DFT results

* Mn5PtAs2 [P-4m2]: r²SCAN+rVV10 ΔE = E(FM) − E(lowest order, noncollinear included) 150 meV per magnetic atom